First-principles data

Calculations on interstitial O in monoclinic HfO2 (P21/c) (net spin 0 μB at charge +2 and 1 μB at charge +1) with DD-r2SCAN (remark: a lower electronic state was found; the host also self-traps holes; such values missed their lab check) yield a vertical photoionization energy (hole release from charge +2) of 5.30 eV.